First-principles data

## GeSi9 (I-4)
DFT-PBEsol results
lattice constant a: 8.637 Å
lattice constant c: 5.463 Å

## AlIn₂N₅Sc₂ (010) (Imm2), 6.8 Å slab
DFT-PBE results
surface energy: 0.88 J/m2

## ThCu2 (P6/mmm), (11-20) surface, 10.8 Å film
DFT-r2SCAN results
work function: 3.69 eV

## IrPd₂PtSi₄ (Pm), cadmium substitutional on palladium (Cd_Pd) (next to 2 Pd, 2 Pt and 6 Si), 12.5% Cd-doped
DFT-r2SCAN results
lattice constant a: 5.573 Å
lattice constant b: 3.551 Å
lattice constant c: 6.055 Å
mean distance from the doped site to its 10 nearest neighbours: 2.762 Å
change in volume per atom: 1.819 %

## AlBIn₂N₄ (Cm)
PBE0 results
calculated band gap: 2.32 eV

## SSeW (Cm), nanosheet, 1L
DFT (LDA) results
remark: doubtful
ionization energy: 5.68 eV

## C₃NbTa₂ (P3̄m1), neutral carbon vacancy (V_C) (next to 6 Ta), 24-atom cell, μi = μi(pure element)
DFT (LDA) results
remark: doubtful: it includes the strain energy of another functional's geometry
defect formation energy: 0.79 eV

## GaInS₂ (R3m), neutral sulfur vacancy (V_S) (next to 3 In), 28-atom cell, μi = μi(pure element)
DFT (LDA) results
remark: doubtful: it includes the strain energy of another functional's geometry
defect formation energy: 2.12 eV

## double perovskite Cs2AgSbCl6 (Fm-3m), neutral Cs interstitial, 30-atom cell
DFT-PBE results
largest shift of a host atom: 1.923 Å

## AlBaCdSi₂ (P3m1), neutral aluminum vacancy (V_Al), 30-atom cell, μi = μi(pure element)
DFT-PBE results
defect formation energy: 0.33 eV

## AlN₁₀Sc₈Y (Cmmm)
PET-OMat-S (machine-learned potential) results
transverse speed of sound in a polycrystal: 5.744 km/s
elastic Debye temperature: 832.7 K

## CoCuNi (P3m1), neutral cobalt vacancy (V_Co), 27-atom cell, μi = μi(pure element)
PET-OMat-S (machine-learned potential) results
defect formation energy: 1.44 eV

## Ge₃Si₂Sn (Imm2), neutral silicon-on-tin antisite (Si_Sn), 30-atom cell, μi = μi(pure element)
DFT-PBEsol results
remark: doubtful: it includes the strain energy of another functional's geometry
defect formation energy: -0.03 eV

## Cu₂Ge₂La (100) (I4/mmm), 4.2 Å slab
DFT-PBE results
mean distance to the nearest neighbour: 2.565 Å
distance between the film's outermost nuclei: 2.368 Å
shortest distance between two atoms: 2.440 Å

## AsO₆PbSb (112̄0) (P312), 5.2 Å slab
HSE06@PBE results
calculated smallest direct gap: 4.797 eV

## B₂Te₅ (I4/m)
PET-OMAD-S (machine-learned potential) results
volume: 25.3 Å³/atom